Computed values

Formula, Space group, Case, Method, Remark, Energy of formation [eV]
Sc6Sn2N, Fm-3m, "neutral Sn interstitial, 36-atom cell, from the pure elements", PET-OMat-S (machine-learned potential), -, 2.6
Sr5Pd2Ag, Fmmm, "neutral Sr interstitial, 32-atom cell, from the pure elements", r2SCAN+SOC, doubtful: it includes the strain energy of another functional's geometry, 2.5
Pt2IrRuLa8, "P2/m, No. 10", "neutral interstitial Ru (Ru(i)), 24-atom host supercell, chemical potentials taken from the elemental phases", r2SCAN+SOC, doubtful: it includes the strain energy of another functional's geometry, -0.3
AlIn3As4, "Pm, No. 6", "neutral vacant As site (VAs) (site 2 of 8), 32-atom host supercell, chemical potentials taken from the elemental phases", DFT-HSE06, doubtful: it includes the strain energy of another functional's geometry, 2.7
TiAl2PbO6, "C2/c, No. 15", "neutral vacant Ti site (VTi), 40-atom host supercell, chemical potentials taken from the elemental phases", DFT (LDA), doubtful: it includes the strain energy of another functional's geometry, 12.1
AuTeSe, "P2/c, No. 13", "neutral vacant Au site (VAu) (4-fold site), 24-atom host supercell, chemical potentials taken from the elemental phases", r2SCAN+SOC, doubtful: it includes the strain energy of another functional's geometry, 1.0
CsKZn2As2, P-3m1, "neutral Cu interstitial, 24-atom cell, from the pure elements", r2SCAN+SOC, doubtful: it includes the strain energy of another functional's geometry, 2.0
Mg2NaRbP2, "P4mm, No. 99", "neutral vacant Rb site (VRb), 24-atom host supercell, chemical potentials taken from the elemental phases", MACE-MPA-0 (machine-learned potential), -, 1.3
Zr3RuRh2, P4/mmm, "neutral Zr vacancy (next to 8 Rh), 24-atom cell, from the pure elements", DFT-HSE06, doubtful: it includes the strain energy of another functional's geometry, 2.1
Bi2CuTi4, "C2/c, No. 15", "neutral vacant Bi site (VBi), 28-atom host supercell, chemical potentials taken from the elemental phases", DFT (LDA), doubtful: it includes the strain energy of another functional's geometry, 3.4
RuTaGe, "P-6m2, No. 187", "neutral vacant Ru site (VRu), 36-atom host supercell, chemical potentials taken from the elemental phases", DFT-PBEsol, -, 2.4
Rh6Sc2B, "Fm-3m, No. 225", "neutral interstitial B (B(i)), 36-atom host supercell, chemical potentials taken from the elemental phases", DFT-r2SCAN, -, 0.3
Sr5Ge2Sb, "Fmmm, No. 69", "neutral vacant Sr site (VSr) (14-fold site), 32-atom host supercell, chemical potentials taken from the elemental phases", PET-OMat-S (machine-learned potential), -, 0.8
Ir2CaSrSi2, "P4mm, No. 99", "neutral vacant Ir site (VIr), 24-atom host supercell, chemical potentials taken from the elemental phases", PET-MAD-S 1.6 (machine-learned potential), -, 2.5
Bi3Ca9N2, "P-3m1, No. 164", "neutral vacant N site (VN), 28-atom host supercell, chemical potentials taken from the elemental phases", SCAN+rVV10, doubtful: it includes the strain energy of another functional's geometry, 4.3
ScSrAs, "P4/nmm, No. 129", "neutral vacant As site (VAs), 48-atom host supercell, chemical potentials taken from the elemental phases", r2SCAN+rVV10, -, 4.2
KTe3O6F, R-3, "neutral O interstitial, 44-atom cell, from the pure elements", BEEF-vdW, doubtful: it includes the strain energy of another functional's geometry, 0.6
Zn5Sc6Si, "Cmmm, No. 65", "neutral antisite Sc on the Zn sublattice (ScZn) (site 2 of 3), 36-atom host supercell, chemical potentials taken from the elemental phases", DFT-PBEsol, -, 1.6
ZnTi3N2, "P63/mmc, No. 194", "neutral vacant Zn site (VZn), 48-atom host supercell, chemical potentials taken from the elemental phases", DFT-HSE06, doubtful: it includes the strain energy of another functional's geometry, 2.8
ThNa2As2, "P-3m1, No. 164", "neutral vacant As site (VAs), 45-atom host supercell, chemical potentials taken from the elemental phases", r2SCAN+D4, -, 4.2
Pt2Ni3CuAl6, Amm2, "neutral Al vacancy (next to 6 Al, 4 Ni and 4 Pt), 24-atom cell, from the pure elements", DFT-PBEsol, -, 2.0
PtSr2NSb, "P4/mmm, No. 123", "neutral vacant N site (VN), 30-atom host supercell, chemical potentials taken from the elemental phases", PET-OMAD-S (machine-learned potential), -, 2.2
Pt2MgSrSi2, "P-3m1, No. 164", "neutral vacant Sr site (VSr), 54-atom host supercell, chemical potentials taken from the elemental phases", PET-OMAD-S (machine-learned potential), -, 3.5
InNi4Ca2Si3, "P-4m2, No. 115", "neutral antisite Si on the Ni sublattice (SiNi) (site 3 of 3), 30-atom host supercell, chemical potentials taken from the elemental phases", DFT-HSE06, doubtful: it includes the strain energy of another functional's geometry, 0.5